{"compound": "cubic BAs", "space_group": "F-43m", "system": "carbon-on-arsenic substitution paired with a boron vacancy (C_As–V_B), charge -1, C3v symmetry", "method": "HSE06 at r2SCAN's lattice", "remark": "the ground state's spin is unsure; another spin is lower in r2SCAN", "mean distance from C to 3 B neighbours (for the defect's C, 64-site cell, one k-point) [Å]": 1.636}